* single-layer MoS<sub>2</sub> loaded with 11.5 nm⁻² of added O, recoil ejection of SO2 from the surface, 2.747 eV center-of-mass recoil of SO<sub>2</sub> along the outward normal, with its S atom 3.55 Å below the highest atom and 2 S-O bonds to the substrate, cell area 1.40 nm², T = 0 K, one trajectory: r2SCAN molecular dynamics (remark: may be off, as the trajectory didn't conserve energy well) SO<sub>3</sub> exit angle relative to the normal as it clears the surface 35 °, E<sub>∥</sub> of SO<sub>3</sub> as it clears the surface 0.08 eV, internal kinetic energy E<sub>kin</sub>,int of SO<sub>3</sub> on clearing the surface 0.17 eV, slab KE as the SO<sub>3</sub> fragment clears the surface 0.56 eV, largest slab-atom displacement at the moment the ejected SO<sub>3</sub> comes clear 1.61 Å